Compound & Space group & System & Theory & Remark & Result & experiment \\
\hline
Hf4ZrN5 & Immm, #71 & (010) slab, 4.5 Å thick & r²SCAN & - & density of states within about 0.2 eV of the Fermi level 0.466 states/eV per atom & - \\
hcp Zn & - & (10-10) slab, 9.1 Å thick & LDA & doubtful: it includes the strain energy of another functional's geometry & surface energy 1.12 J/m2 & Zn (P63/mmc): mean surface energy 0.83 J/m² (solid-vapor, at the melting point) \\
Cd6SSe5 & R3 & Sb substituting for Cd (site 3 of 4), 1 in 12 & AM05 & doubtful: the moment doesn't fit the electron count, so bands are partly filled on this k-mesh & net spin moment of the cell 0.779 μB; largest spin moment on one atom 0.169 μB & - \\
Li3In & Fm-3m, #225 & (110) slab, 4.7 Å thick & GGA-PBE & doubtful & density of states within about 0.2 eV of the Fermi level 0.448 states/eV per atom & - \\
CuAgAl2S4 & I-4, #82 & - & LDA & - & volume 19.0 Å³/atom & - \\
Ti2RuNiSi2 & R-3m, #166 & - & LDA & - & lattice constant a 3.822 Å; lattice constant c 21.03 Å & - \\
Sn4Se7S & R3m & - & HSE06@PBE & doubtful: the cells may differ in a second way, such as a distortion that only some of them made, so their differences needn't come from the stated change & theoretical band gap 0.96 eV & - \\
Sr2PdO3 & Immm, #71 & - & HSE06@PBE & - & theoretical smallest direct gap 2.232 eV & - \\
Hf3SnC4 & P-43m & - & GGA-PBE & - & formation energy 0.00 eV/atom & - \\
GeSiN2O & P21 & (001) surface, 19.3 Å film & GGA-PBEsol & - & mean distance to the nearest neighbour 1.700 Å; distance between the film's outermost nuclei 17.57 Å; shortest distance between two atoms 1.634 Å & - \\
IrNiGe2 & Pmn21, #31 & (100) slab, 7.3 Å thick & GGA-PBEsol & - & work function 4.74 eV & - \\
TaSnSe4 & P2/m, #10 & freestanding sheet, 1 monolayer & GGA-PBE & doubtful: it includes the strain energy of another functional's geometry & formation energy -0.55 eV/atom & - \\
Ba3ZrHf2O9 & P4/mmm, #123 & neutral Ba vacancy (site 1 of 2), periodic cell with 30 atoms & GGA-PBEsol & doubtful & net spin moment of the cell 1.964 μB & - \\
GeSb2Se2Te2 & R3m, #160 & freestanding sheet, 1 monolayer & GGA-PBEsol & - & theoretical band gap 0.15 eV & - \\
Ru & - & film with its surfaces parallel to the (0001) planes, roughly 13 angstroms thick & r²SCAN & - & work function 5.03 eV & - \\
stannite-type Cu2ZnGeS4 & - & - & GGA-PBE & - & hole mass (harmonic mean over directions) 0.283 m_e & - \\
BaSnGe2 & Cmcm, #63 & - & GGA-PBE & doubtful: it includes the strain energy of another functional's geometry & formation energy -0.36 eV/atom & - \\
RuRhAl & I4mm, #107 & - & GGA-PBE & - & lattice constant a 2.885 Å; lattice constant c 9.937 Å & - \\
AuSn4 & - & film with its surfaces parallel to the (001) planes, roughly 10 angstroms thick & GGA-PBE & - & density of states within about 0.2 eV of the Fermi level 0.458 states/eV per atom & - \\
RuMnO4 & Cmmm, #65 & (010) slab, 6.4 Å thick & GGA-PBE & doubtful & mean distance to the nearest neighbour 1.902 Å; distance between the film's outermost nuclei 5.960 Å; shortest distance between two atoms 1.863 Å & - \\
In2Ga2As3Sb & R3m, #160 & - & MACE-MPA-0 (machine-learned potential) & - & elastic constant C44 20.44 GPa & - \\
HfTiO4 & P21/m, #11 & - & GGA-PBEsol & - & mean distance from Hf to its 7 nearest neighbours 2.123 Å & - \\
Si2GeSn & P3m1, #156 & Bi atom occupying a Ge lattice site, substituted fraction x = 1/9 & GGA-PBEsol & - & density of states within about 0.4 eV of the Fermi level 0.197 states/eV per atom & - \\
BiSb5Se3Te6 & Cm, #8 & freestanding sheet, 1 monolayer & r2SCAN+rVV10 & - & cleavage energy 0.30 J/m2 & - \\
MoPt2 & Immm, #71 & neutral Mo vacancy, 27-atom supercell, Pt-rich conditions & r²SCAN & - & formation energy 1.38 eV & - \\
YZn5 & P6/mmm, #191 & - & GGA-PBE & - & density of states within about 0.4 eV of the Fermi level 0.342 states/eV per atom & - \\
SnGeSiN4 & P21/m, #11 & (100) slab, 14.2 Å thick & GGA-PBE & doubtful: it includes the strain energy of another functional's geometry & surface energy 1.75 J/m2 & - \\
WSTe & P-6m2, #187 & Cl atom occupying a S lattice site, substituted fraction x = 1/8 & rev-vdW-DF2 & - & substitution energy 1.38 eV & - \\
TaMoSe4 & - & freestanding sheet & revPBE & doubtful & density of states within about 0.4 eV of the Fermi level 0.507 states/eV per atom & - \\
W2AlN & P63/mmc, #194 & neutral W vacancy, relative to the pure elements, supercell of 32 atoms & LDA & doubtful: it includes the strain energy of another functional's geometry & formation energy 0.54 eV & - \\
NiCuAl2 & P4/mmm, #123 & Ag atom occupying a Cu lattice site, doped with 25% silver & GGA-PBE & - & density of states within about 0.4 eV of the Fermi level 0.246 states/eV per atom & - \\
CoNiAl & P3m1, #156 & - & MACE-MPA-0 (machine-learned potential) & - & bulk modulus 157 GPa & - \\